DFT results

methylated a-SiO2 representing SiOCH, with surface densities of 2.8 nm⁻² for Si-CH3 and 1.4 nm⁻² for OH, reaction O-H* + Cu(hfac)2 → O-Cu(hfac)* + Hhfac (Cu(hfac)2 = bis(hexafluoroacetylacetonato)copper) at a full inhibitor layer of (dimethylamino)trimethylsilane (bound by SiMe3(NMe2) + H* → SiC3H9* + C2H7N; 0.7 per nm²), 1.45 nm² cell by ωB97M-V//r2SCAN+rVV10 (remark: not checked against measurements; one patch of a glass that a learned potential made; the slab may have a lower form) => reaction energy (from the separated reactants to the separated products) 1.07 eV
bare TiN(100), reaction Mo(cht)(CO)3 → Mo(cht)(CO)2* + CO* (Mo(cht)(CO)3 = tricarbonyl(cycloheptatriene)molybdenum) at a full inhibitor layer of trimethoxy(propyl)silane (bound by Si(nPr)(OMe)3 → SiC5H13O2* + CH3O*; 1.7 per nm²), 1.78 nm² cell, gas at 10 Pa by transition-state theory on r2SCAN+rVV10 (remark: not checked against measurements; the top may be a constrained point on the way into the layer; with estimated vibrations) => log10 of the prefactor of the reaction from the adsorbed state in s⁻¹ (250 °C) 13.1, log10 of the rate constant of the reaction from the adsorbed state in s⁻¹ (250 °C) -2.3
OH-terminated amorphous HfO2 (6.7 OH nm⁻²), reaction C2H5* + H2O → C2H6O + H* at a full inhibitor layer of iodoethane (bound by EtI → C2H5* + I*; 1.7 per nm²), 1.19 nm² cell, gas at 10 Pa by transition-state theory on optB88-vdW//r2SCAN+rVV10 (remark: r2SCAN+rVV10 missed its lab check on layers' densities and losses; one patch of a glass that a learned potential made) => Arrhenius activation energy of the reaction from the adsorbed state (250 °C) 1.73 eV, log10 of the rate constant of the reaction from the adsorbed state in s⁻¹ (250 °C) -4.2, log10 of the reverse rate constant in s⁻¹ (250 °C) -3.7, log10 of the reaction probability per collision (250 °C) -14.4
Ru(0001) precovered with one monolayer of H in threefold fcc hollows, reaction Hf(NMe2)4 → Hf(NMe2)3* + NMe2* (Hf(NMe2)4 = tetrakis(dimethylamido)hafnium), 1.01 nm² cell by optB88-vdW//r2SCAN+rVV10 (remark: r2SCAN+rVV10 missed its lab check on barriers; from a constrained structure, not a true saddle) => activation barrier (from the adsorbed state) 0.76 eV, transition-state energy (relative to the separated reactants) -0.43 eV
clean (110) facet of W, reaction HfCp(NMe2)3 → C11H22HfN3* + H* (by C-H scission; HfCp(NMe2)3 = (cyclopentadienyl)tris(dimethylamido)hafnium) at a full inhibitor layer of aniline (bound by aniline → C6H6N* + ½ H2; 2.7 per nm²), 1.48 nm² cell, gas at 10 Pa by transition-state theory on r2SCAN+rVV10 (remark: not checked against measurements; a product has no bond to the surface, and might desorb; assumes that the H is carried off; with estimated vibrations) => log10 of the net rate per site in s⁻¹, ignoring competing reactions (150 °C) -8.9, log10 of the net rate per site in s⁻¹, ignoring competing reactions (250 °C) -8.6, log10 of the net rate per site in s⁻¹, ignoring competing reactions (350 °C) -8.3